First-principles data

alpha-MoSi2 (I4/mmm), (001) surface, 7.9 Å film by DFT (LDA) => work function 4.63 eV [lab value: MoSi2 (I4/mmm): work function 4.5 eV (approximate mid-value of reported values)]
trigonal NiZnInBi (No. 156), (11-20) facet, thickness t = 6.4 Å by AM05 => work function 4.08 eV
TaSnSe2S2, ultrathin sheet by DFT-PBEsol => work function 5.35 eV
orthorhombic nickel monogermanide, (001) facet, thickness t = 8.6 Å by DFT-PBE => work function 4.52 eV
trigonal Li3YBi2 (No. 164), (10-10) facet, thickness t = 12.1 Å by DFT-PBE => work function 3.70 eV
orthorhombic Co2NiSi6 (No. 71), (001) facet, thickness t = 5.6 Å by DFT (LDA) => work function 5.04 eV
W2Mo, (001) film, about 14 Å thick by DFT-r2SCAN => work function 4.09 eV
LiSn2As2, (11-20)-cut slab, around 8 Å in thickness by DFT-r2SCAN => work function 4.13 eV